Simulation summary

| Crystal | Space group | Theory | Remark | Formation enthalpy [eV/atom] |
|---|---|---|---|---|
| Cu₃In | P6₃/mmc, No. 194 | MS-PBEl | doubtful: it includes the strain energy of another functional's geometry | -0.01 |
| TiTa₂NbMo₄ | R3̄m, No. 166 | DFT-r2SCAN | - | -0.14 |
| ordered Hf₂.₅Zr₀.₅GaO | Amm2, No. 38 | DFT-PBEsol | - | -1.35 |
| MnNi₃Ga | C2/c, No. 15 | SOGGA | doubtful: it includes the strain energy of another functional's geometry | -0.26 |